We ran DFT (PBEsol) on Ru2Ni2Ge3Si (Pm) and found that its volume per atom is 13.6 Å³/atom. We ran hybrid DFT (HSE06) on Mg5BeNiO8 (Immm) and found that its electron effective mass is 0.90 m0. When In4BP3As2 (Imm2) is calculated with DFT (r2SCAN), the volume per atom is 23.4 Å³/atom. When PuSn (Fm-3m) is calculated with MACE-MPA-0 (machine-learned potential) (remark: not the ground state), the formation enthalpy is -0.07 eV per atom.